When TiWNi₂Si₂ in P2₁/m, no. 11 (at 5 GPa) is calculated with PBEsol, the D(E) averaged from about 0.4 eV below to about 0.4 eV above EF is 0.610 states/eV per atom.
We ran SG4 on Ga2Sn4BiAs in C2 and found that its D(E) averaged from about 0.4 eV below to about 0.4 eV above EF is 0.152 states/eV per atom.